Mg2ZnSe2S in No. 36, start: r²SCAN
functional: G₀W₀@r2SCAN
smallest direct quasiparticle gap from G0W0 on top of r2SCAN: 4.27 eV
lowest direct bandgap relative to the fundamental bandgap (one-shot GW from r2SCAN): 0.00 eV